Computed values

At the DFT-r2SCAN level, sulfur solute at the Σ11[11̄0](113) symmetrical tilt grain boundary in face-centered cubic gold (energetically preferred site, 0.71 nm² of boundary area per solute atom) shows a d_min(S-Au) at the S solute of 2.46 Å, a Bader partial charge of the S impurity atom of -0.35 e and a Voronoi volume V_V of solute S of 18.7 Å³.